MACE-MPA-0+D3(BJ) (machine-learned potential) predicts that NaAgGa$_2$S$_2$Te$_2$ (C2) has a shear modulus (Hill average) of 15.40 GPa, a Young's modulus (Hill average) of 40.37 GPa, a Poisson's ratio (Hill average) of 0.310, a longitudinal speed of sound in a polycrystal of 3.408 km/s, a transverse speed of sound in a polycrystal of 1.787 km/s and an elastic Debye temperature of 202.5 K.
r²SCAN predicts that Ta4As3P5 (P1) has a shear modulus (Hill average) of 115.5 GPa, a Young's modulus (Hill average) of 279.5 GPa, a highest zone-centre vibration of the computed cell of 389.3 cm⁻¹, an energy of mixing from TaAs2 and TaP2 in the C2/m structure of 15.70 meV/atom, a Poisson's ratio (Hill average) of 0.210 and a longitudinal speed of sound in a polycrystal of 5.875 km/s.
SevenNet-0 (machine-learned potential) gives Al$_4$PN$_2$Sb (Pm) a shear modulus (Hill average) of 32.68 GPa, a Young's modulus (Hill average) of 87.50 GPa, a Poisson's ratio (Hill average) of 0.339, a longitudinal speed of sound in a polycrystal of 5.964 km/s, a transverse speed of sound in a polycrystal of 2.946 km/s and an elastic Debye temperature of 391.5 K.
PET-MAD-S 1.6+D3(BJ) (machine-learned potential) gives Li$_6$SbAs (P4/nmm) (SL with (m, n) = (2, 2)) a shear modulus (Hill average) of 32.52 GPa, a Young's modulus (Hill average) of 75.92 GPa, a Poisson's ratio (Hill average) of 0.167, a longitudinal speed of sound in a polycrystal of 5.002 km/s, a transverse speed of sound in a polycrystal of 3.162 km/s and an elastic Debye temperature of 418.1 K.
MACE-MPA-0 (machine-learned potential) gives CaPt3B (P-6m2) a shear modulus (Hill average) of 44.58 GPa, a Young's modulus (Hill average) of 120.8 GPa, an elastic constant C11 of 273.9 GPa, an elastic constant C12 of 111.3 GPa, an elastic constant C13 of 93.00 GPa and an elastic constant C33 of 159.0 GPa.
PET-MAD-S 1.6 (machine-learned potential) gives Nb$_2$WMo (Fm$\bar{3}$m) a shear modulus (Hill average) of 57.72 GPa, a Young's modulus (Hill average) of 153.7 GPa, an elastic constant C11 of 240.2 GPa, an elastic constant C12 of 108.2 GPa, an elastic constant C44 of 52.78 GPa and a Poisson's ratio (Hill average) of 0.332.
GGA-PBEsol predicts that RbBaSrO$_6$I (R3) has a shear modulus (Hill average) of 22.14 GPa, a Young's modulus (Hill average) of 57.37 GPa, an elastic constant C11 of 74.59 GPa, an elastic constant C12 of 19.21 GPa and an elastic constant C13 of 36.79 GPa.
MACE-MPA-0 (machine-learned potential) gives TaNiAs (P-62m) a shear modulus (Hill average) of 64.33 GPa, a Young's modulus (Hill average) of 174.2 GPa, an elastic constant C11 of 269.1 GPa, an elastic constant C12 of 147.9 GPa, an elastic constant C13 of 175.7 GPa and an elastic constant C33 of 253.8 GPa.
GGA-PBEsol predicts that Ti6PtAg (Pm-3) has a shear modulus (Hill average) of 58.86 GPa, a Young's modulus (Hill average) of 156.3 GPa, an elastic constant C11 of 259.1 GPa, an elastic constant C12 of 97.77 GPa, an elastic constant C44 of 47.58 GPa and a Poisson's ratio (Hill average) of 0.328.
SevenNet-l3i5 (machine-learned potential) gives AuCoS$_2$ (R$\bar{3}$m) a shear modulus (Hill average) of 32.94 GPa, a Young's modulus (Hill average) of 88.14 GPa, an elastic constant C11 of 110.5 GPa, an elastic constant C12 of 51.18 GPa, an elastic constant C13 of 74.96 GPa and an elastic constant C33 of 283.4 GPa.
r²SCAN predicts that ZrTiS$_4$ (Imma) has a shear modulus (Hill average) of 32.14 GPa, a Young's modulus (Hill average) of 79.16 GPa, a highest zone-centre vibration of the computed cell of 359.3 cm⁻¹, an energy of mixing from TiS2 and ZrS2 in the Fd-3m structure of 13.94 meV/atom, a Poisson's ratio (Hill average) of 0.231 and a longitudinal speed of sound in a polycrystal of 5.204 km/s.
PET-OMAD-S (machine-learned potential) predicts that In$_3$Ga$_2$As$_4$Sb (R3m) has a shear modulus (Hill average) of 8.79 GPa, a Young's modulus (Hill average) of 24.95 GPa, an elastic constant C11 of 81.07 GPa, an elastic constant C12 of 37.58 GPa, an elastic constant C13 of 31.41 GPa and an elastic constant C33 of 104.5 GPa.